Calculations on the gas-phase reaction [Al(NH2)3]2 → 2 Al(NH2)3 with a collision-limit estimate on ωB97M(2)//PBE0-D3(BJ) (remark: not checked against measurements; a structure keeps a stray imaginary mode) yield a log10 of an upper bound on the high-pressure rate constant in s⁻¹ (200 °C) of -4.5, a log10 of an upper bound on the high-pressure rate constant in s⁻¹ (300 °C) of -0.4 and a log10 of an upper bound on the high-pressure rate constant in s⁻¹ (400 °C) of 2.4. Calculations on the gas-phase reaction VCl3Br → VCl3 + Br with a collision-limit estimate on r2SCAN-D4//PBE0-D3(BJ) (remark: not checked against measurements) yield a log10 of an upper bound on the high-pressure rate constant in s⁻¹ (200 °C) of -13.6, a log10 of an upper bound on the high-pressure rate constant in s⁻¹ (300 °C) of -8.4 and a log10 of an upper bound on the high-pressure rate constant in s⁻¹ (400 °C) of -4.7.